DFT results

HSE06 hybrid DFT run on 4H-SiC, Cl_C-Sc_Si, 4H polytype, charge +1, spin 1/2, on the quasi-cubic site of C and the quasi-cubic site of Si, about Cs symmetry, nucleus: Cl with 3 Si at 2.24 to 2.53 Å and 1 Sc at 2.49 Å, part of the defect, 2.53 Å from the atom with the most spin (remark: the isotropic part lacks core polarization; in a test radical the isotropic part was over 25% off the all-electron value) finished: smallest-magnitude principal value of the ³⁵Cl hyperfine tensor = 79.5 MHz, ³⁵Cl A-tensor eigenvalue with the middle absolute value = 80.0 MHz, largest-magnitude principal value of the ³⁵Cl hyperfine tensor = 84.3 MHz